Simulation summary

Compound & Symmetry & Case & Functional & Result & measured \\
\hline
tetragonal MgGa & I4$_1$/a & - & DFT (PBEsol) & calculated density 4.12 g/cc; formation energy with respect to competing phases -20 meV per atom; DOS(E$_F$) 0.34 per eV per atom & - \\
monoclinic Cu$_4$ZrSe$_4$ & P2/m & - & r2SCAN meta-GGA & calculated density 6.37 g/cc; formation energy with respect to competing phases 55 meV per atom; atomisation energy per atom 4.08 eV atom⁻¹ & - \\
trigonal LaMnSbO$_6$ & P312 & - & r2SCAN meta-GGA & calculated density 5.75 g/cc; formation energy with respect to competing phases -39 meV per atom; atomisation energy per atom 5.40 eV atom⁻¹ & - \\
LaAu & Pm-3m & - & r2SCAN meta-GGA & calculated density 10.39 g/cc; formation energy with respect to competing phases 63 meV per atom; atomisation energy per atom 4.51 eV atom⁻¹; DOS(E$_F$) 0.76 per eV per atom & - \\
NiAs-type TiSb & P63/mmc & - & rev-vdW-DF2 & calculated density 6.45 g/cc; formation energy with respect to competing phases 14 meV per atom; DOS(E$_F$) 0.95 per eV per atom & - \\
SnGeO4 & I-4 & - & r2SCAN meta-GGA & calculated density 3.76 g/cc; formation energy with respect to competing phases 260 meV per atom; atomisation energy per atom 4.67 eV atom⁻¹ & - \\
orthorhombic potassium orthovanadate & Pnma & no spin & r2SCAN+U & calculated density 2.77 g/cc & - \\
Fe3Ga4 & C2/m & - & r2SCAN meta-GGA & calculated density 7.73 g/cc; formation energy with respect to competing phases -1 meV per atom; atomisation energy per atom 3.73 eV atom⁻¹; DOS(E$_F$) 0.35 per eV per atom & density 7.58 g/cm³ (Fe3Ga4 type, monoclinic, direct density measurement) \\